Simulation summary

With HISS, we obtain for a neutral Si antisite on the Bi site (Si_Bi) in a sheet of SiBiTe₃ (30-atom cell) an ionization energy of 5.4 eV. With DFT-PBEsol, we obtain for an orthorhombic CsO₄I(001) slab (14.4 Å film) an ionization energy of 7.3 eV. Calculations on a Na₃Bi(101̄1) slab in P3̄c1, No. 165 (10.3 Å film) with r2SCAN+D4 yield an ionization energy of 3.3 eV. Calculations on a freestanding sheet of NbSn₃S₈ with DFT-HSE06 (remark: doubtful: the k-points may have missed a band edge, or a crossing of bands) yield an ionization energy of 5.8 eV.